Crystal; Case; Functional; Magnetic moment [μB/atom]
MoNi₂; (001)-cut slab, approx. thickness 11 Å, Co instead of the outermost Ni; r2SCAN; 0.65